We ran DFT-r2SCAN on rhombohedral SrEuO2 (R-3m) and found that its elongation of the equilibrium morphology is 1.01, its flatness of the minimum-surface-energy crystal shape is 1, its surface area fraction of the dominant form on the equilibrium crystal shape is 99 %, its area-averaged γ of the equilibrium crystal shape (ECS) is 0.59 J/m², its 5 nm particle formation energy is -2.891 eV/atom and its particle sphericity from the Wulff construction is 0.81.
We ran r2SCAN+rVV10 on rhombohedral Eu2PI (R-3m) and found that its elongation of the equilibrium morphology is 1, its flatness of the minimum-surface-energy crystal shape is 1.25, its area-averaged γ of the equilibrium crystal shape (ECS) is 0.59 J/m² and its 5 nm particle formation energy is -1.513 eV/atom.
We ran r2SCAN+rVV10 on CsCl-type neptunium monotelluride and found that its elongation of the equilibrium morphology is 1, its flatness of the minimum-surface-energy crystal shape is 1 and its contribution of {100} to the surface area of the equilibrium crystal shape (ECS) is 6 %.
We ran DFT-r2SCAN on orthorhombic Tb3NbO7 (Cmcm) and found that its elongation of the equilibrium morphology is 1.16, its flatness of the minimum-surface-energy crystal shape is 1.12, its surface area fraction of the dominant form on the equilibrium crystal shape is 57 %, its area-averaged γ of the equilibrium crystal shape (ECS) is 1.03 J/m², its 5 nm particle formation energy is -3.514 eV/atom and its particle sphericity from the Wulff construction is 0.86.
We ran DFT-r2SCAN on hexagonal GdNbB4 (P6/mmm) and found that its elongation of the equilibrium morphology is 1, its flatness of the minimum-surface-energy crystal shape is 1.17, its area-averaged γ of the equilibrium crystal shape (ECS) is 2.41 J/m² and its 5 nm particle formation energy is -0.540 eV/atom.
When tetragonal NpOSe (P4/nmm) is calculated with DFT-r2SCAN, the elongation of the equilibrium morphology is 1, the surface area fraction of the dominant form on the equilibrium crystal shape is 63 %, the area-averaged γ of the equilibrium crystal shape (ECS) is 0.59 J/m² and the contribution of {001} to the surface area of the equilibrium crystal shape (ECS) is 63 %.